Calculated properties

compound & system & functional & remark & result \\
\hline
polar orthorhombic (Pca21) HfO2 with Ti on 6.25% of the cation sites & (111) film at +1% biaxial strain, one quasi-random Hf30Ti2O64 cell & r2SCAN+rVV10 & - & effective coordination number of Ti 5.7; mean bond length of Ti 2.006 Å; effective coordination number of Hf 6.7; mean bond length of Hf 2.133 Å; effective coordination number of O 3.4; mean bond length of O 2.123 Å \\
Ti-doped m-Hf0.5Zr0.5O2 (P21/c), 6.25 cat% Ti & polar-phase (111) in-plane lattice, ε_∥ = 0%, this phase in its lowest-energy epitaxial orientation, single quasirandom Hf15Zr15Ti2O64 supercell & r2SCAN+rVV10 & the monoclinic phase is strongly distorted & effective coordination number of Ti 5.3; mean bond length of Ti 1.962 Å; effective coordination number of Hf 6.3; mean bond length of Hf 2.117 Å; effective coordination number of Zr 6.2; mean bond length of Zr 2.123 Å \\